| crystal | space group | system | method | result |
|---|---|---|---|---|
| tetragonal Sc$_{2}$AsPO$_{8}$ | #119 | +0.75% biaxial strain parallel to (001) | mBJ | harmonic mean of the directional hole effective masses 4.308 m_e |
| YLuAl2O6 | P-3m1, No. 164 | under uniaxial strain of +2.4% in the [0001] direction | SCAN | harmonic mean of the directional hole effective masses 1.309 m_e; energy relative to the unstrained structure 3.194 meV per atom; axial stress under uniaxial loading (tensile positive) 4.172 GPa |
| hexagonal magnesium zinc oxide MgZn$_{2}$O$_{3}$ | #186 | +3% (10$\bar{1}$0) biaxial strain, out-of-plane dimension fixed | GGA-PBE | harmonic mean of the directional hole effective masses 0.902 m_e; energy relative to the unstrained structure 17.40 meV per atom; average of the two in-plane principal stresses (tension taken as positive) 7.345 GPa |
| H2Mg2SiO5 | Imm2 | +2% biaxial strain in the (001) plane, other dimensions held | SCAN | harmonic mean of the directional hole effective masses 6.262 m_e |